First-principles data

Crystal & Symmetry & Method & Result \\
\hline
SnNpNa₂O₆ & No. 14 & r²SCAN+U & shortest Np–O distance 2.06 Å; shortest Sn–O distance 2.06 Å; shortest Na–O distance 2.36 Å \\
Sc3NS2 & P-3m1 & r²SCAN & L* 56; a* value 20; CIELAB b* 25; CIELAB chroma C* 32 \\